First-principles data

crystal & symmetry & case & functional & remark & DOS near EF (about ±0.2 eV) [states/eV per atom] \\
\hline
FeB4 & Pnnm & (010) surface, 7.9 Å film & DFT-r2SCAN & doubtful & 0.334 \\